[r²SCAN] orthorhombic Al4MoRu [Cmmm] (remark: doubtful: it includes the strain energy of another functional's geometry): E_f = -0.39 eV per atom
[DFT-LDA] Ag2In2SSe3 [C2], Cl substituting for S, 1 in 4: computed energy gap between occupied and unoccupied states = 0.000 eV
[GGA-PBEsol] cubic EuHg [Pm-3m], neutral mercury vacancy defect (VHg), 32 atoms/cell: average outward displacement of the defect's nearest neighbors = 0.003 Å, largest displacement of a host atom = 0.004 Å
[r²SCAN] orthorhombic CdMgTe3Zn [Imm2], (010) slab, 4.5 Å thick film: E_surf = 0.27 J m-2
[MACE-MPA-0 (machine-learned potential)] tetragonal N3Sc2Y [P4/nmm]: E_f = -1.83 eV per atom
[GW (G0W0@r2SCAN)] GeBiSbTe4 [Pm], sheet, 1 layer: computed lowest direct band-gap energy E_dir = 0.947 eV; vs observed: bulk GeBiSbTe4 (trigonal, R-3m): band gap = 0.2 eV
[r2SCAN+D3(BJ)] BiSb3Se8 [P1]: mass density = 5.851 g/cm3, mean nearest-neighbor separation = 2.532 Å, unit-cell parameter a = 5.981 Å, cell parameter along the b axis = 8.098 Å, c = 8.354 Å, mean bond length at the Sb site for 5-fold coordination = 2.824 Å
[r2SCAN+rVV10] tetragonal MnNa2Se4Sn [I-4], neutral sodium vacancy defect (VNa) (site 1 of 2), 32-atom cell, chemical potentials of the pure elements (remark: doubtful: it includes the strain energy of another functional's geometry): ΔEf = 2.90 eV
[DFT-LDA] monoclinic Mo3S2Se6W [Pm], neutral selenium-on-sulfur antisite (SeS) (next to 2 Mo and 1 W), 24-atom cell, chemical potentials of the pure elements (remark: doubtful: it includes the strain energy of another functional's geometry): ΔEf = 0.73 eV
[r2SCAN+rVV10] PbC4O4 [I41/amd], neutral O interstitial, 36-atom cell: computed energy gap between occupied and unoccupied states = 0.936 eV
[PET-OMat-S (machine-learned potential)] tetragonal N4Nb2TaTi [P4mm]: lowest zone-center optical phonon frequency (negative if imaginary) = 87.32 1/cm
[r2SCAN+SOC] tetragonal GaInLaY [P4mm], (110) slab, 7.8 Å thick film: E_surf = 0.96 J m-2
[MACE-MPA-0 (machine-learned potential)] rhombohedral MgTe7Zn6 [R3m], neutral zinc vacancy defect (VZn) (site 2 of 6), 42-atom cell, chemical potentials of the pure elements: ΔEf = 1.99 eV
[r²SCAN] trigonal Al5As3BN3 [P3m1], carbon substitutional on nitrogen (CN) (site 1 of 3), 1 out of 12: average DOS within approximately ±0.4 eV of the Fermi level = 0.067 states/eV per atom
[GGA-PBEsol] HfTiNb6 [Cmmm], V substituting for Nb (next to 2 Hf, 10 Nb and 2 Ti), 1 in 24: substitution energy E_sub = 0.25 eV
[r²SCAN] Zr2GaN [P63/mmc], Nb substituting for Zr, 1 in 16: unit-cell parameter a = 3.251 Å, c = 13.95 Å, mean dopant-site bond length (CN = 3) = 2.223 Å, volume change per atom = -0.941 %
[r²SCAN] tetragonal AuHf [P4/nmm], (001) slab, 6.3 Å thick film: E_surf = 2.83 J m-2
[GGA-PBEsol] Pt2AuZn6 [C2/m], (001) surface, 15.7 Å film: work function φ = 3.97 eV
[rVV10] trigonal Se6TiZr2 [P-3m1], indium substitutional on zirconium (InZr), 1 out of 8: average DOS within approximately ±0.4 eV of the Fermi level = 0.306 states/eV per atom
[GGA-PBEsol] monoclinic Co7Nb2RuTa2 [C2/m], zinc substitutional on cobalt (ZnCo) (site 3 of 4), 1 out of 21: substitution energy E_sub = 0.32 eV
[GGA-PBEsol] monoclinic ordered FrBr0.4I0.6 [C2/m], (110) slab, 10.1 Å thick film: conduction band minimum below the vacuum level = 1.82 eV
[r²SCAN] tetragonal AlPt3 [P4/mbm], silicon substitutional on platinum (SiPt) (site 3 of 3), 1 out of 24: substitution energy E_sub = -0.66 eV
[PBEsol+DMFT] L12 Pt3V, magnesium substitutional on platinum (Mg_Pt), doped with 4.17% magnesium: maximum long-time d-shell magnetic moment in the paramagnetic phase = 1.410 μB, maximum equal-time d-shell moment = 2.240 μB
[HSE] triclinic Cd5Se3Te4Zn2 [P1], neutral zinc-on-tellurium antisite (ZnTe) (site 3 of 4), 28-atom cell, chemical potentials of the pure elements (remark: doubtful: it includes the strain energy of another functional's geometry): ΔEf = 3.46 eV